Calculated properties

Task: estimate the DFT-r2SCAN result for CeCo2P2 [I4/mmm, #139] (remark: doubtful).
Answer: net spin moment 0.30 μB/atom

Task: estimate the WC result for TaNbMoAu [F-43m, #216].
Answer: cell volume per atom 17.0 Å³/atom

Task: estimate the DFT (LDA) result for BaCoPtP2 [I-4m2, #119].
Answer: DOS within ~0.2 eV of E_F 0.777 states/eV per atom, electron spin polarization in an energy window around E_F 1.02 % and maximum local spin moment 0.550 μ_B

Task: estimate the rVV10 result for Bi2SSeTe [P2_1/m, #11].
Answer: frequency of the lowest Γ-point optical mode (negative values denote imaginary frequencies) 36.76 1/cm